Q: What does rev-vdW-DF2 give for PtTeF2 in P21/m?
A: The m_e* is 0.42 m0.

In experiments on WS2 (3R, R3m) at ambient pressure, the optical gap is 2.07 eV.
Task: estimate the HSE06+D3(BJ) result for 3R-tungsten disulfide in R3m, #160 (at 1.5 GPa).
Answer: calculated band gap 1.25 eV